Computed values

Formula  Space group  System  Functional  Remark  Magnetic moment [μ_B/atom]
MnNi5Al4 intermetallic  No. 123  -  DFT-r2SCAN  -  0.5
AmOCl  No. 129  +0.75% uniaxial strain along [110]  DFT-PBEsol  -  2.0
ZrVSe4  P2/m  -  PBEsol+SOC  -  0.2
neodymium aluminum silicide NdAlSi2  No. 164  -  GAM  -  0.9
manganese molybdenum fluoride MnMoF6  No. 194  -  DFT-HSE06  -  0.9
chromium palladium telluride CrPd5Te  No. 123  at 4 GPa  DFT-r2SCAN  -  0.0
manganese selenide Mn2Se3  No. 148  -  DFT-PBEsol  -  0.0
indium vanadium nickel selenide InV4NiSe8  No. 216  -  DFT-HSE06  doubtful  0.4
CrMoMn2Rh12 intermetallic  No. 139  -  v2-sregTM  -  0.5
MnPt5Zn4 intermetallic  No. 123  -  DFT-PBEsol  -  0.4
Co4Pt4Ni  I4/mmm  -  DFT-PBEsol  -  1.0
TiTaNiGa5 intermetallic  No. 123  -  DFT-HSE06  -  0.3